Simulation summary

Task: estimate the r2SCAN+rVV10 result for polar orthorhombic (Pca21) Hf0.5Zr0.5O2 with La on 6.25% of the cation sites and F on 3.12% of the anion sites (stress-free, one quasi-random Hf15Zr15La2O62F2 cell).
Answer: average Z*_Born(La) 4.35 e, average Z*_Born(Hf) 5.22 e, average Z*_Born(Zr) 5.30 e, average Z*_Born(O) -2.63 e and average Z*_Born(F) -1.59 e

Q: What does harmonic transition-state theory on r2SCAN+rVV10//rev-vdW-DF2 give for the reaction Rh(cod)(Cp)* + O* → Rh(cyclo[CCH2CH2CHCHCH2CH2CH])(Cp)* + OH* on Rh(211) (cod: 1,5-cyclooctadiene) (remark: the same calculation in rev-vdW-DF2 missed its lab check on barriers; the slab's lower magnetic state isn't used)?
A: The log10 of the forward rate coefficient in s⁻¹ per surface site at 200 °C, for unit coverages of the reactants is 7.2, the log10 of the forward rate coefficient in s⁻¹ per surface site at 300 °C, for unit coverages of the reactants is 8.1, the log10 of the forward rate coefficient in s⁻¹ per surface site at 400 °C, for unit coverages of the reactants is 8.8 and the common logarithm of the rate constant of the back reaction in s⁻¹ per site, at 300 °C and unit coverages is -8.3.

Q: What does r2SCAN+rVV10 give for a free-standing (011) slab of polar orthorhombic (Pca21) HfO2 with 8 cation layers (P ∥ c, 3 HCl(ads) per face, 37 Å² cell) (remark: not checked against measurements; it may have no barrier to the lower form; only metastable)?
A: The separation of cation layers 7 and 8 (layer 1 at the face with positive polarization charge) is 1.784 Å.

Task: estimate the harmonic transition-state theory on optB88-vdW//rev-vdW-DF2 result for the reaction CH2NH2* → CH2* + NH2* on Si-terminated hexagonal MoSi2(10-11) (remark: the same calculation in rev-vdW-DF2 missed its lab check on barriers; the surface itself rearranges).
Answer: log10 of the forward rate constant in s⁻¹ at 200 °C 2.4, log10 of the forward rate constant in s⁻¹ at 300 °C 4.5 and log10 of the forward rate constant in s⁻¹ at 400 °C 5.9

Task: estimate the HSE06 on r2SCAN geometries result for one excess Ru atom in hydrogenated a-SiCN at 21 at.% H (EF = Eg/2 above the VBM) (remark: not checked against measurements; the glass is a bond-switching model; the guest binds to a flaw of the glass in some cells).
Answer: most stable charge state 0.00 e

Q: What does transition-state theory on r2SCAN+rVV10 give for the etch step (*Ge)3GeCl + NH3(g) → (*Ge)3Ge(NH2) + HCl(g) (NH3 replacing Cl) on Ge(111), with one Cl on each top Ge atom (1.25 nm² cell) (remark: this method missed its lab check on barriers; other bonds change too)?
A: The log base 10 of the number of barrier crossings per second per open site from the gas at 25 °C and 1 Torr is -6.5, the log base 10 of the number of barrier crossings per second per open site from the gas at 250 °C and 1 Torr is -3.0, the log base 10 of the number of barrier crossings per second per open site from the gas at 600 °C and 1 Torr is -1.0 and the log10 of the forward rate constant (s⁻¹) at 25 °C, starting from the adsorbed reactant is 0.0.

Q: What does transition-state theory on RPBE//r2SCAN+rVV10 give for the reaction PH2* + H* → PH* + H2(g) (elimination from an adsorbed fragment; the group's H leaves with the other site's H, and its P atom bonds to that site) at neighbouring atoms of two dimers in one row (Ge-PH2 and Ge-H) on H/Si(001)-(2×1), H-covered everywhere but the reaction site (2.36 nm² supercell) (remark: not checked against measurements; a spin crossing wasn't calculated)?
A: The lg(k/s⁻¹) at 400 °C is 0.4, the lg(k/s⁻¹) at 600 °C is 3.8, the lg(k/s⁻¹) at 800 °C is 5.9 and the lg(k/s⁻¹) at 1000 °C is 7.4.

Q: What does LAK on r2SCAN geometries give for a Zn atom (bonded to 4 O at 1.91 to 2.05 Å) in InGaZnO4 in the amorphous phase (sample 6, generated by quenching, no defect introduced) (remark: such values missed their lab check; a learned potential made the glass)?
A: The zinc-67 quadrupolar coupling C_Q is 48.6 MHz.

Q: What does DFT (LDA) give for anatase TiO2 with 4 Sn for Ti in 8 formula units (one quasi-random cell, stress-free, space group P2221, the ideal anatase cell's axes a ≤ b, single domain at 0 K and fixed strain) (remark: the same calculation in r2SCAN+rVV10 missed its lab check)?
A: The mean static relative permittivity is 35.0, the static relative permittivity along the a axis is 45.6, the zero-frequency dielectric constant for E ∥ b is 45.6 and the εc(0) is 13.9.

Task: estimate the harmonic transition-state theory on optB88-vdW//rev-vdW-DF2 result for the reaction H2O* + O* → 2 OH* on Si-terminated C49-TiSi2(021) (axes a < c < b) (remark: the same calculation in rev-vdW-DF2 missed its lab check on barriers).
Answer: log10 of the forward rate coefficient in s⁻¹ per surface site at 200 °C, for unit coverages of the reactants 11.9, log10 of the forward rate coefficient in s⁻¹ per surface site at 300 °C, for unit coverages of the reactants 11.8, log10 of the forward rate coefficient in s⁻¹ per surface site at 400 °C, for unit coverages of the reactants 11.8 and common logarithm of the rate constant of the back reaction in s⁻¹ per site, at 300 °C and unit coverages 5.0

Task: estimate the DFT-r2SCAN result for an O atom (bonded to 2 Ga and 1 Zn; to 2 Ga and 2 Zn without the defect; 2.78 Å from the defect) at an O vacancy holding two H (charge +2; as one H on metal and a hydroxyl; the missing O was bonded to 1 Ga and 3 Zn; nearest metals Ga at 1.7 Å, Zn at 2.1 Å, Zn at 2.2 Å, Zn at 2.7 Å and Ga at 3.0 Å) in amorphous phase of In-Ga-Zn-O with 1:3:2 cation stoichiometry (remark: such values missed their lab check; a learned potential made the glass; includes a lasting rearrangement of the glass).
Answer: ¹⁷O quadrupole coupling constant (C_Q) 5.13 MHz and EFG asymmetry parameter η 0.28

Q: What does scalar-relativistic PBE0 give for an isolated system of two neutral helium atoms (state: lowest found, energy reference: free atoms) (remark: the same calculation in r2SCAN missed its lab check on noble gases' repulsion below 80 eV)?
A: The interatomic potential at 0.05 Å is 923.6 eV, the interatomic potential at 0.07 Å is 603.1 eV, the interatomic potential at 0.1 Å is 370.4 eV, the interatomic potential at 0.125 Å is 267.1 eV, the interatomic potential at 0.15 Å is 201.9 eV and the interatomic potential at 0.2 Å is 127.3 eV.

Task: estimate the ωB97M-V//ωB97X-D3(BJ) result for the dissociation of AlH(OH2) into Al(OH2) and H in the gas phase (remark: not checked against measurements; a structure keeps a stray imaginary mode).
Answer: D_0 3.17 eV

Q: What does DD-r2SCAN give for As on Si's site next to Zn on Si's site in diamond cubic Si (Fd-3m) (in its lowest form at each charge) (remark: the spin is unsure)?
A: The trap level Et − Ev (+/0) is 0.02 eV, the linear pressure coefficient of ε(+1/0) − E_VBM is -5 meV/GPa and the ∂(E_CBM − ε(+1/0))/∂P is -12 meV/GPa.

Task: estimate the optB88-vdW//rev-vdW-DF2 result for cyclo[C(C(CH3)2)CH(O)CHC(CH2)CHCH]* → cyclo[C(C(CH2)(CH3))CH(O)CHC(CH2)CHCH]* + H* on Ru(0001) (remark: the same calculation in rev-vdW-DF2 missed its lab check).
Answer: ETS − EIS, with the adsorbed reactant as initial state 0.09 eV

Task: estimate the DFT-r2SCAN result for a free-standing 4.98 nm thick (111) film of silver (Fm-3m) (21 monolayers).
Answer: density of states at the Fermi level 0.265 states/(eV atom)

Q: What does rev-vdW-DF2 give for Al(CH3)F2 adsorbed on Al/Ir-terminated IrAl(110) (remark: this method missed its lab check)?
A: The energy of adsorption (negative = exothermic) is -2.03 eV and the ΔE_form (ref. Al(s), CH4(g), HF(g), H2(g)) is -4.09 eV.

Task: estimate the scalar-relativistic ωB97M-V result for a neutral Mg atom interacting with a neutral Cs atom in vacuum (lowest-energy state found, zero impact parameter, as a function of c.m. collision energy) (remark: not checked against measurements).
Answer: closest-approach distance at 1000 eV 0.541 Å and closest-approach distance at 3000 eV 0.3616 Å

Q: What does optB88-vdW//rev-vdW-DF2 give for adsorbed Ir(CH2CHCH2)(CO)3 on Ir(211) (remark: the same calculation in rev-vdW-DF2 missed its lab check; some starts fell apart, so it may be short-lived)?
A: The energy of adsorption (negative = exothermic) is -3.83 eV and the ΔE_form (ref. Ir(s), CH4(g), H2O(g), H2(g)) is 5.55 eV.

Q: What does rev-vdW-DF2 give for AlH3Cl adsorbed on the Al-terminated θ-CuAl2(001) surface?
A: The net charge of the adsorbed species by Bader analysis is -1.21 e, the adsorption-induced work function change at a coverage of one adsorbate per 1.46 nm² is 0.09 eV and the ω_max of the adsorbate (harmonic) is 1364 cm⁻¹.

Task: estimate the B2GP-PLYP-D3(BJ)//ωB97X-D3(BJ) result for gaseous VCl2⁺ (triplet, cation of: vanadium dichloride) (remark: the singlet is spin-contaminated, so the true gap is probably about twice this).
Answer: electronic energy difference (singlet minus triplet) 0.40 eV

Q: What does DFT-r2SCAN give for a Zn atom (bonded to 5 O at 2.06 to 2.14 Å) in amorphous ternary oxide containing indium and zinc in a mole ratio of 1 to 3 (sample 4, generated by quenching, no defect introduced) (remark: such values missed their lab check; a learned potential made the glass)?
A: The zinc-67 quadrupolar coupling C_Q is 14.3 MHz and the EFG asymmetry parameter η is 0.19.

Task: estimate the ωB97M-V//PBE0-D3(BJ) result for the gas-phase reaction AlCpI2 → AlCp + I2 (remark: this method missed its lab check on main-group barriers; the saddle lies below the separated products; the program warned about an electronic state; a bond opens before this saddle, over an unknown barrier).
Answer: ΔH‡ at 298 K for one step 286.8 kJ mol⁻¹

Task: estimate the r2SCAN-D4//ωB97X-D3(BJ) result for the gas-phase dissociation disilazane → NSi2H6 + H (remark: not checked against measurements).
Answer: D_0 4.42 eV